| crystal | symmetry | system | expt. | method | remark | result |
|---|---|---|---|---|---|---|
| WS2 | - | sheet | - | GFN1-xTB (tight binding) | without LO-TO splitting | highest zone-center phonon frequency 450 cm⁻¹ |
| GeInSe4Y | I-4m2 | on the lattice of GeBiInSe4 | - | PBEsol | doubtful | density of states within about 0.2 eV of the Fermi level 0.235 states/eV per atom |
| INbP | P-6m2 | - | - | vdW-DF-C09 | - | computed band gap 0.00 eV |
| L11 CuNi | R-3m | - | - | r2SCAN | doubtful | density of states within about 0.2 eV of the Fermi level 0.792 states/eV per atom |
| thallium bromide | Fm-3m | on the lattice of TlI | unstrained TlBr (CsCl type, Pm-3m): longitudinal speed of sound 2.142 km/s (single crystal, 298 K, Hill average of single-crystal constants, ultrasonic pulse), transverse speed of sound 1.096 km/s (single crystal, 298 K, Hill average of single-crystal constants, ultrasonic pulse); unstrained TlBr (Pm-3m): Debye temperature 114 K (from elastic constants) | PET-OMat-S (machine-learned potential) | - | longitudinal speed of sound in a polycrystal 1.436 km/s; transverse speed of sound in a polycrystal 0.886 km/s; elastic Debye temperature 81.78 K |
| H4MgSr | Cmc21 | - | - | PBE | - | lowest optical phonon at the zone centre (negative if imaginary) 81.31 cm⁻¹; mean electronic relative permittivity 4.122 |
| ZrS2 | - | sheet, +0.75% uniaxial strain along a shortest lattice vector | - | PBE | - | energy relative to the unstrained cell 0.452 meV/atom; uniaxial stress, positive in tension 0.532 N/m |
| HfGeS3Se | P3m1 | - | - | PBE+D3(BJ) | - | formation energy -0.92 eV per atom |